Computed values

Br dissolved in Ru at 500 K by r2SCAN meta-GGA → Gibbs free energy of grain boundary segregation -1.659 eV, solute segregation energy at the strongest trapping site -1.923 eV, misfit volume ΔV 5.021 Å^3
Ru in place of Ti at the interface of C49-TiSi2(010) on Si0.5Ge0.5(001), 1.62×10¹⁴ per cm² by HSE06 hybrid DFT (remark: an idealized interface; the same calculation in r2SCAN failed its lab check) → segregation energy E_seg referenced to C49-TiSi2 bulk (negative = favors interface) -1.90 eV, ΔΦBn (doped − undoped) -0.02 eV